Simulation summary

Compound	Symmetry	Method	Remark	Result
Mg4FeRh5	P4/mmm	DFT-r2SCAN	-	ratio of the second-greatest to the greatest of the three principal plasma energies 1; share of sunlight that a flat surface absorbs 36 %; transmittance of daylight through a film 10 nm thick 27 %; plasmonic quality −ε1/ε2 at 633 nm 0.25; reflectance at 633 nm 56 %; contrast of the reflectance between polarisations at 633 nm 3 points
LaPdSn	Pnma	DFT-r2SCAN	-	ratio of the second-greatest to the greatest of the three principal plasma energies 0.89; share of sunlight that a flat surface absorbs 51 %; transmittance of daylight through a film 10 nm thick 28 %; plasmonic quality −ε1/ε2 at 800 nm 0.00; reflectance at 800 nm 48 %; contrast of the reflectance between polarisations at 800 nm 13 points
hexagonal WC	P-6m2	DFT-r2SCAN	-	ratio of the second-greatest to the greatest of the three principal plasma energies 1; share of sunlight that a flat surface absorbs 57 %; transmittance of daylight through a film 200 nm thick 0.00 %; plasmonic quality −ε1/ε2 at 555 nm 0.00; reflectance at 555 nm 44 %; contrast of the reflectance between polarisations at 555 nm 4 points
NZr4	Cmce, orthorhombic	DFT-r2SCAN	-	ratio of the second-greatest to the greatest of the three principal plasma energies 0.95; share of sunlight that a flat surface absorbs 44 %; transmittance of daylight through a film 10 nm thick 23 %; plasmonic quality −ε1/ε2 at 633 nm 0.00; reflectance at 633 nm 55 %; contrast of the reflectance between polarisations at 633 nm 6 points
Dy3Ni6Ga2	Im-3m	r2SCAN+rVV10	-	ratio of the second-greatest to the greatest of the three principal plasma energies 1; share of sunlight that a flat surface absorbs 38 %; transmittance of daylight through a film 10 nm thick 21 %; plasmonic quality −ε1/ε2 at 633 nm 0.54; reflectance at 633 nm 71 %; contrast of the reflectance between polarisations at 633 nm 0 points
In2MgTi	P4/mmm, tetragonal	r2SCAN+rVV10	-	ratio of the second-greatest to the greatest of the three principal plasma energies 0.62; share of sunlight that a flat surface absorbs 45 %; transmittance of daylight through a film 10 nm thick 18 %; plasmonic quality −ε1/ε2 at 633 nm 0.00; reflectance at 633 nm 51 %; contrast of the reflectance between polarisations at 633 nm 8 points
Mg4MnB10	P6/mmm	DFT-r2SCAN	-	ratio of the second-greatest to the greatest of the three principal plasma energies 1; share of sunlight that a flat surface absorbs 42 %; transmittance of daylight through a film 200 nm thick 0.00 %; plasmonic quality −ε1/ε2 at 555 nm 0.00; reflectance at 555 nm 44 %; contrast of the reflectance between polarisations at 555 nm 5 points
Ga2NiZr6	P-62m, hexagonal	DFT-r2SCAN	-	ratio of the second-greatest to the greatest of the three principal plasma energies 0.41; share of sunlight that a flat surface absorbs 42 %; transmittance of daylight through a film 10 nm thick 23 %; plasmonic quality −ε1/ε2 at 633 nm 0.00; reflectance at 633 nm 56 %; contrast of the reflectance between polarisations at 633 nm 9 points
Ca2SrZn4	Immm, orthorhombic	DFT-r2SCAN	-	ratio of the second-greatest to the greatest of the three principal plasma energies 0.86; share of sunlight that a flat surface absorbs 27 %; transmittance of daylight through a film 200 nm thick 0.00 %; plasmonic quality −ε1/ε2 at 555 nm 1.46; reflectance at 555 nm 71 %; contrast of the reflectance between polarisations at 555 nm 21 points
Pd2Si3Y3	Cmcm, orthorhombic	DFT-r2SCAN	-	ratio of the second-greatest to the greatest of the three principal plasma energies 0.94; share of sunlight that a flat surface absorbs 51 %; transmittance of daylight through a film 10 nm thick 31 %; plasmonic quality −ε1/ε2 at 633 nm 0.00; reflectance at 633 nm 47 %; contrast of the reflectance between polarisations at 633 nm 4 points
Fe6RhGe	P4/mmm	DFT-r2SCAN	-	ratio of the second-greatest to the greatest of the three principal plasma energies 0.98; share of sunlight that a flat surface absorbs 36 %; transmittance of daylight through a film 10 nm thick 22 %; plasmonic quality −ε1/ε2 at 633 nm 0.33; reflectance at 633 nm 63 %; contrast of the reflectance between polarisations at 633 nm 1 points
Sr3Mg2In	P-3m1	DFT-r2SCAN	-	ratio of the second-greatest to the greatest of the three principal plasma energies 0.98; share of sunlight that a flat surface absorbs 36 %; transmittance of daylight through a film 200 nm thick 0.00 %; plasmonic quality −ε1/ε2 at 555 nm 0.85; reflectance at 555 nm 66 %; contrast of the reflectance between polarisations at 555 nm 3 points
AlMg4Sc3	Im-3m, cubic	DFT-r2SCAN	-	ratio of the second-greatest to the greatest of the three principal plasma energies 1; share of sunlight that a flat surface absorbs 36 %; transmittance of daylight through a film 10 nm thick 30 %; plasmonic quality −ε1/ε2 at 633 nm 0.33; reflectance at 633 nm 56 %; contrast of the reflectance between polarisations at 633 nm 0 points
Te4Ti2V	C2/m, monoclinic	r2SCAN+rVV10	only rough, in a semimetal	ratio of the second-greatest to the greatest of the three principal plasma energies 0.88
B2HfNi2	I4/mmm, tetragonal	DFT-r2SCAN	-	ratio of the second-greatest to the greatest of the three principal plasma energies 0.59; share of sunlight that a flat surface absorbs 36 %; transmittance of daylight through a film 10 nm thick 29 %; plasmonic quality −ε1/ε2 at 633 nm 0.35; reflectance at 633 nm 62 %; contrast of the reflectance between polarisations at 633 nm 10 points
ordered Ta0.5Nb0.5C	C2/m, monoclinic	DFT-r2SCAN	-	ratio of the second-greatest to the greatest of the three principal plasma energies 0.98; share of sunlight that a flat surface absorbs 35 %; transmittance of daylight through a film 10 nm thick 44 %; plasmonic quality −ε1/ε2 at 633 nm 0.63; reflectance at 633 nm 58 %; contrast of the reflectance between polarisations at 633 nm 1 points
Cu9Ge4Sr	I4/mcm, tetragonal	DFT-r2SCAN	-	ratio of the second-greatest to the greatest of the three principal plasma energies 1; share of sunlight that a flat surface absorbs 37 %; transmittance of daylight through a film 10 nm thick 19 %; plasmonic quality −ε1/ε2 at 633 nm 0.27; reflectance at 633 nm 65 %; contrast of the reflectance between polarisations at 633 nm 8 points
IrLaSn	P-62m, hexagonal	DFT-r2SCAN	-	ratio of the second-greatest to the greatest of the three principal plasma energies 0.90; share of sunlight that a flat surface absorbs 50 %; transmittance of daylight through a film 10 nm thick 24 %; plasmonic quality −ε1/ε2 at 633 nm 0.00; reflectance at 633 nm 49 %; contrast of the reflectance between polarisations at 633 nm 7 points
Ho4Mn3RuSi4	P-4m2	DFT-r2SCAN	-	ratio of the second-greatest to the greatest of the three principal plasma energies 1; share of sunlight that a flat surface absorbs 50 %; transmittance of daylight through a film 200 nm thick 0.00 %; plasmonic quality −ε1/ε2 at 555 nm 0.00; reflectance at 555 nm 47 %; contrast of the reflectance between polarisations at 555 nm 5 points
ScCu2Al	Fm-3m	DFT-r2SCAN	-	ratio of the second-greatest to the greatest of the three principal plasma energies 1; share of sunlight that a flat surface absorbs 45 %; transmittance of daylight through a film 10 nm thick 39 %; plasmonic quality −ε1/ε2 at 800 nm 0.209; reflectance at 800 nm 61 %; contrast of the reflectance between polarisations at 800 nm 0 points
alpha-MoSi2	-	DFT-r2SCAN	-	ratio of the second-greatest to the greatest of the three principal plasma energies 0.82; share of sunlight that a flat surface absorbs 56 %; transmittance of daylight through a film 10 nm thick 26 %; plasmonic quality −ε1/ε2 at 350 nm 0.00; reflectance at 350 nm 51 %; contrast of the reflectance between polarisations at 350 nm 12 points
CHoRu3	Pm-3m, cubic	DFT-r2SCAN	-	ratio of the second-greatest to the greatest of the three principal plasma energies 1; share of sunlight that a flat surface absorbs 48 %; transmittance of daylight through a film 10 nm thick 23 %; plasmonic quality −ε1/ε2 at 633 nm 0.00; reflectance at 633 nm 43 %; contrast of the reflectance between polarisations at 633 nm 0 points
SbSe6Te2	C2/m, monoclinic	r2SCAN+rVV10	-	ratio of the second-greatest to the greatest of the three principal plasma energies 0.96; share of sunlight that a flat surface absorbs 53 %; transmittance of daylight through a film 10 nm thick 18 %; plasmonic quality −ε1/ε2 at 633 nm 0.00; reflectance at 633 nm 49 %; contrast of the reflectance between polarisations at 633 nm 6 points
Ga5Ge	Cmmm, orthorhombic	DFT-r2SCAN	-	ratio of the second-greatest to the greatest of the three principal plasma energies 0.99; share of sunlight that a flat surface absorbs 9 %; transmittance of daylight through a film 200 nm thick 0.00 %; plasmonic quality −ε1/ε2 at 555 nm 2.56; reflectance at 555 nm 90 %; contrast of the reflectance between polarisations at 555 nm 1 points
CaSnZn	P63mc, hexagonal	DFT-r2SCAN	-	ratio of the second-greatest to the greatest of the three principal plasma energies 1; share of sunlight that a flat surface absorbs 46 %; transmittance of daylight through a film 10 nm thick 8 %; plasmonic quality −ε1/ε2 at 800 nm 0.00; reflectance at 800 nm 51 %; contrast of the reflectance between polarisations at 800 nm 3 points
Bi5In5Sn2	C2/m, monoclinic	r2SCAN+rVV10	-	ratio of the second-greatest to the greatest of the three principal plasma energies 0.94; share of sunlight that a flat surface absorbs 18 %; transmittance of daylight through a film 200 nm thick 0.00 %; plasmonic quality −ε1/ε2 at 555 nm 1.16; reflectance at 555 nm 78 %; contrast of the reflectance between polarisations at 555 nm 8 points
SmSnZn	P63/mmc, hexagonal	DFT-r2SCAN	-	ratio of the second-greatest to the greatest of the three principal plasma energies 1; share of sunlight that a flat surface absorbs 48 %; transmittance of daylight through a film 10 nm thick 24 %; plasmonic quality −ε1/ε2 at 800 nm 0.00; reflectance at 800 nm 55 %; contrast of the reflectance between polarisations at 800 nm 9 points
1T-SiTe2	P-3m1, trigonal	DFT-r2SCAN	-	ratio of the second-greatest to the greatest of the three principal plasma energies 1; share of sunlight that a flat surface absorbs 59 %; transmittance of daylight through a film 10 nm thick 41 %; plasmonic quality −ε1/ε2 at 633 nm 0.00; reflectance at 633 nm 43 %; contrast of the reflectance between polarisations at 633 nm 11 points
CHf6N2	P-31m, trigonal	DFT-r2SCAN	-	ratio of the second-greatest to the greatest of the three principal plasma energies 1; share of sunlight that a flat surface absorbs 53 %; transmittance of daylight through a film 10 nm thick 33 %; plasmonic quality −ε1/ε2 at 633 nm 0.00; reflectance at 633 nm 40 %; contrast of the reflectance between polarisations at 633 nm 0 points
AlSc2Si2	P4/mbm, tetragonal	DFT-r2SCAN	-	ratio of the second-greatest to the greatest of the three principal plasma energies 0.97; share of sunlight that a flat surface absorbs 47 %; transmittance of daylight through a film 10 nm thick 17.8 %; plasmonic quality −ε1/ε2 at 555 nm 0.00; reflectance at 555 nm 53 %; contrast of the reflectance between polarisations at 555 nm 8 points
C4Ti3V	R-3m, rhombohedral	DFT-r2SCAN	-	ratio of the second-greatest to the greatest of the three principal plasma energies 1; share of sunlight that a flat surface absorbs 49 %; transmittance of daylight through a film 200 nm thick 0.00 %; plasmonic quality −ε1/ε2 at 555 nm 0.00; reflectance at 555 nm 48 %; contrast of the reflectance between polarisations at 555 nm 0 points
HoMgIn	P-62m	r2SCAN+rVV10	-	ratio of the second-greatest to the greatest of the three principal plasma energies 0.63; share of sunlight that a flat surface absorbs 40 %; transmittance of daylight through a film 200 nm thick 0.00 %; plasmonic quality −ε1/ε2 at 555 nm 0.19; reflectance at 555 nm 59 %; contrast of the reflectance between polarisations at 555 nm 8 points